Calculated properties

r2SCAN+rVV10 gives Nb18Sb11Te31 in P3m1 (remark: the magnetic order is undecided) a maximum atomic magnetic moment μ_max of 0.96 μ_B, a volume magnetization μ0M of 0.09 T, an unsigned degree of spin polarisation at EF of 28 % and a magnetic energy difference ΔE = E_other − EFM (lowest-energy other order) of 2 meV per magnetic atom.

r2SCAN+rVV10 gives HfGe2O6 in C2/c a vertical energy gap from the conduction band edge to the next band up of 1.87 eV, a minimum energy spacing between the highest and second-highest valence bands near the band edge of 0.04 eV, a hole effective mass in the lightest direction of 1.73 mₑ, a hole effective mass in the heaviest direction of 30.94 mₑ, an abs(Ev↑ − Ev↓) of 0.00 eV and a VB1–VB2 splitting at the VBM of 0.11 eV.